DFT results

In_P point defect near the interface of a coherent In0.5Ga0.5As epilayer on InP(001), 8.1 Å into the InP from interface 1, at a site bonded to 4 In | TASK (remark: one site in one model; one charge is only metastable; the same calculation in HSE06 missed its lab check) | E(-1/-2) − EV, with EV of In0.5Ga0.5As 0.87 eV
Ga vacancy near the Al2O3/In0.5Ga0.5As(001) (As-terminated) interface, 5.4 Å into the In0.5Ga0.5As from interface 1, the upper As-terminated (001) face of In0.5Ga0.5As against Al2O3 | HISS (remark: one site in one model; one charge is only metastable; the defect moves or rebonds away from this site; the same calculation in HSE06 missed its lab check) | E(+2/+1) − EV, with EV of In0.5Ga0.5As -0.19 eV | E(+1/0) − EV, with EV of In0.5Ga0.5As 1.05 eV
As vacancy near the heterointerface of In0.5Al0.5As grown pseudomorphically on In0.5Ga0.5As(001), 2.2 Å into the In0.5Al0.5As from interface 1, at a site bonded to 2 Al + 2 In | TASK (remark: one site in one model; one charge is only metastable; the same calculation in HSE06 missed its lab check) | E(+3/+2) − EV, with EV of In0.5Ga0.5As -0.29 eV | E(+3/+1) − EV, with EV of In0.5Ga0.5As -0.55 eV | E(+2/+1) − EV, with EV of In0.5Ga0.5As -0.81 eV